First-principles data

Crystal & Symmetry & System & Functional & Result \\
\hline
MoPt & Pmma & (011) facet & DFT (PBE) & work function 4.81 eV \\
Ni2Si & Pnma & (100) surface, no spin & r2SCAN meta-GGA & surface energy 1.96 J/m2 \\
HgW2Te4 & Pm & - & vdW-DF3-opt2 & formation energy -0.03 eV/atom \\
impurity atom of magnesium in the Al30In6N36 lattice & - & - & HSE06 multiphonon capture (equal parabolas, linear coupling) plus radiative capture & log10 of the hole capture coefficient -5.33 cm³/s \\